First-principles data

| crystal | space group | system | method | calculated band gap [eV] | measured |
|---|---|---|---|---|---|
| Cs2HgGeSe4 | I-42m | - | HSE | 2.6 | - |
| Cd<sub>2</sub>SSe | P-4m2 | - | HSE12 | 2.0 | - |
| Al4GaN5 | Immm | -1.2% biaxial strain in the (001) plane | HSE | 4.6 | - |
| Sr<sub>3</sub>Se<sub>2</sub>Te | P-3m1 | - | DD-RSH-CAM | 3.0 | - |
| RuTaO<sub>4</sub> | Cmmm | - | GGA-PBEsol | 0.0 | - |
| alpha-quartz silicon(IV) oxide | P3<sub>2</sub>21 | under biaxial strain of +2% in the (0001) plane, other dimensions fixed | r²SCAN | 6.5 | unstrained SiO2 (quartz, P3121): band gap = 9.0 eV (approximate) |
| AlAu<sub>2</sub>Y | Fm-3m | same cell size and shape as ZrAu<sub>2</sub>Al | HSE | 0.0 | - |
| MoSbAs | C2/m | - | HSE | 0.0 | - |